Computed values

| crystal | space group | system | theory | directionally averaged hole effective mass (harmonic mean) [mₑ] |
|---|---|---|---|---|
| LiZnAlF₆ | P312 | - | LDA | 1.953 |
| InGa₃Al₂N₆ | Cm | uniaxial [010] strain of +2%, laterally clamped | RPBE | 0.520 |
| Ba₄GeSeTe₄ | R3m | - | rSCAN | 0.516 |
| PbSi₅N₈ | F4̄3m | - | revPBE | 0.969 |